First-principles data

formula & space group & case & functional & remark & result \\
\hline
Al$_3$P$_2$As & Pmm2, no. 25 & [001]–[100] shear strain: +1.2% & PET-MAD-S 1.6 (machine-learned potential) & - & energy relative to the unstrained cell 0.597 meV/atom; shear stress 0.729 GPa \\
LaInO$_3$ & R$\bar{3}$c, no. 167 & - & SevenNet-0+D3(BJ) (machine-learned potential) & - & formation energy -2.60 eV/atom \\
Bi$_2$SeTe$_2$ & - & 2D sheet & HSEsol & doubtful & electron affinity 4.81 eV \\
rock-salt AgF & - & - & MS2 & doubtful & density of states within about 0.2 eV of the Fermi level 0.174 states/eV per atom \\